DFT results

[rev-vdW-DF2] bare AlN(10-10), band of the symmetric Si-C stretch of CH3 bonded to Si (mixed with the skeletal bend at Al bonded to four N; one mode per cell) at the reacting site after the step SiMe3(NMe2) → SiMe3* + NMe2*, 0.9 nm² cell (remark: not checked against measurements; the product may have lower forms): infrared intensity (per cell, field normal to the surface) = 7.7 km/mol
[B2GP-PLYP-D3(BJ)//ωB97X-D3(BJ)] the gas-phase dissociative electron attachment e⁻ + Al(CF3)2 → Al(CF3) + CF3⁻ (remark: not checked against measurements): thermochemical threshold energy at 0 K = -0.08 eV